Formula	Symmetry	Method	Theoretical bandgap [eV]	measured
Hg<sub>4</sub>O<sub>2</sub>BrF	Pc	HSE	2.3	-
Tl<sub>2</sub>CdSiS<sub>4</sub>	I-42m	HSE	1.6	-
Bi<sub>2</sub>NiTiO<sub>6</sub>	Pc	r²SCAN+U	2.8	-
Sb<sub>2</sub>(HPO<sub>3</sub>)<sub>3</sub>	P-1	an optimally tuned hybrid with spin-orbit coupling	6.2	-
Mn<sub>2</sub>FeGe<sub>3</sub>	Cmmm	r²SCAN	0.0	-
CsRbAu2O2	Immm	HSE	2.6	-
CsCaBr<sub>2</sub>Cl	I4/mmm	r²SCAN+rVV10	5.3	-
La<sub>3</sub>SnSe<sub>3</sub>	R3c	HSE	0.0	-
zirconia	I4/m	GGA-PBE	4.2	ZrO2 (phase not stated): band gap = 5.8 eV (gate oxide)
Cu<sub>2</sub>SnBr<sub>2</sub>Cl<sub>4</sub>	P1	HSE	2.0	-
CsWOF<sub>5</sub>	Imm2	HSE06+D3	6.3	-
NaBiTi2O6	R-3	HSE	4.2	Na0.5Bi0.5TiO3 (alloy, R3c): optical gap = 3.03 eV (ceramic, direct-gap Tauc plot, UV-visible Tauc plot)